{"compound": "Ru (0001), bare", "system": "reaction [C6H8]H* + RuO4 → [C6H8]ORuO2(OH)* at a full inhibitor layer of 1-hexyne (bound by BuCCH → C6H9* + ½ H2; 6.3 per nm²), lateral cell area: 1.57 nm²", "method": "optB88-vdW//r2SCAN+rVV10", "remark": "not checked against measurements; an unconfirmed saddle; its electronic state is in doubt; the adsorbed precursor is ionized, so this holds only at about one per cell", "activation barrier (from the adsorbed state) [eV]": 1.28}
{"compound": "α-cristobalite SiO2(101) surface with 4.9 OCH3 groups per nm²", "system": "reaction OMe* + MoOCl4 → MoOCl4(OMe)* (bound by one of its O in the place of that OMe), lateral cell area: 1.63 nm²", "method": "rev-vdW-DF2//r2SCAN+rVV10", "remark": "r2SCAN+rVV10 missed its lab check on barriers; an unconfirmed saddle", "activation barrier (from the adsorbed state) [eV]": 1.21, "transition-state energy (relative to the separated reactants) [eV]": 0.70}
{"compound": "amorphous Al2O3 with 7.2 F per nm²", "system": "reaction Ru(PhEt)(Et-chd) → Ru(PhEt)* + Et-chd (Ru(PhEt)(Et-chd) = (1-ethyl-1,4-cyclohexadiene)(ethylbenzene)ruthenium), 1.11 nm² cell", "method": "r2SCAN+rVV10", "remark": "this method missed its lab check on barriers; a higher saddle may lie on the way; a lower path may exist; crowded by its periodic images; one patch of a glass that a learned potential made; the saddle may be that of another motion; the slab has a lower form", "activation barrier (from the adsorbed state) [eV]": 2.31, "transition-state energy (relative to the separated reactants) [eV]": 0.85}
{"compound": "aminated (001) surface of monoclinic HfO2 with bridging NH2 and OH densities of 3.8 and 3.8 nm⁻², respectively", "system": "reaction N-H* + Hf(NMe2)4 → N-Hf(NMe2)3* + HNMe2 (Hf(NMe2)4 = tetrakis(dimethylamido)hafnium), lateral cell area: 1.06 nm²", "method": "r2SCAN+rVV10", "remark": "this method missed its lab check on barriers; crowded by its periodic images; the slab has a lower form", "activation barrier (from the adsorbed state) [eV]": 0.61}